Computed values

Q: What does r²SCAN give for a perfect crystal of fcc Cu (pulled normal to (11-1) at 0 K with the lateral lattice held and no shear, in its smallest cell, which allows no slip, tension positive)?
A: The σ_nn(ε = 18%) is 24.2 GPa, the σ_nn(ε = 21%) is 24.8 GPa, the σ_nn(ε = 21.75%) is 24.8 GPa, the σ_nn(ε = 22.5%) is 24.8 GPa, the σ_nn(ε = 24%) is 24.6 GPa and the σ_nn(ε = 27%) is 23.8 GPa.